zinc blende gallium phosphide, N substitutional on P neighboring the P vacancy, charge +1, atom: P with 4 Ga at 2.34 to 2.40 Å, 3.8 Å from the defect by r2SCAN => ground-state q_Bader(P) -0.79 e, Bader charge difference Δq of P (defective minus pristine crystal) 0.01 e
zinc blende indium phosphide, C substitutional on P neighboring a P-on-In antisite, in the q = -1 charge state by r2SCAN => Bader effective charge of an individual P atom at a distance of 5.4 Å from the defect center -0.83 e
CoSi2 (Fm-3m), cleavage through a sheet of P on Si sites in the (111) plane, fluorite-type structure, 2.05 P per nm² or 1 per 4 primitive cells of the plane, neutral cell, cut between atomic planes 1.53 Å apart, with Si outermost on both sides, with P in the crystal before cleaving by r2SCAN => QTAIM atomic charge q(P) -0.37 e, closest P-Co contact 2.243 Å, length increase ΔL perpendicular to the sheet -0.04 Å
an extra P atom in amorphous Ta75Si25, relaxed from the largest voids, mean over sites by r2SCAN (remark: a learned potential made the glass) => Bader charge of P at the transition state of the easiest hop -1.55 e, volume assigned to phosphorus by Bader partitioning at the transition state of the lowest-activation-energy hop 17.4 Å3, magnetic moment of P at the saddle point of the lowest-barrier hop 0 μB, NN distance of P (saddle point, lowest-barrier hop) 2.34 Å
an extra P atom in amorphous Ru37Ta37N26, relaxed from the largest voids, mean over sites by r2SCAN (remark: a learned potential made the glass) => Bader charge of P at its equilibrium site -1.01 e, Bader volume of P at rest 17.2 Å3, atomic magnetic moment of P at a local energy minimum 0 μB, shortest interatomic distance from P after relaxation 2.34 Å
MoN (molybdenum mononitride) (Pnma, #62), P interstitial defect, another low-energy configuration, substitutional P on the N sublattice with the ejected N left off-lattice, P with 6 Mo and 7 N neighbors and 0.07 Å from the closest N site of the perfect crystal by r2SCAN => QTAIM atomic charge q(P) -0.91 e, V_Bader(P) 13.4 Å3
TiN (titanium nitride) (Fm-3m, #225), decohesion at a (100) layer of phosphorus atoms substituting for nitrogen, 2.79 P/nm² (1 per 4 in-plane primitive cells), charge-neutral cell, cleavage between planes 2.12 Å apart, Ti and N outermost on both faces, P in the intact crystal before cleaving by r2SCAN => QTAIM atomic charge q(P) -1.44 e, closest P-Ti contact 2.26 Å, length increase ΔL perpendicular to the sheet 0.19 Å